With r2SCAN, we obtain for a Br-on-P substitution (Br_P) in GaP a distance from the Br atom to its nearest neighbour, Ga (charge +2) of 2.67 Å, a displacement of the Br atom from the lattice site (charge +2) of 0.05 Å, a distance from the Br atom to its nearest neighbour, Ga (charge +1) of 2.65 Å, a displacement of the Br atom from the lattice site (charge +1) of 0.09 Å, a distance from the Br atom to its nearest neighbour, Ga (charge 0) of 2.63 Å and a displacement of the Br atom from the lattice site (charge 0) of 0.14 Å.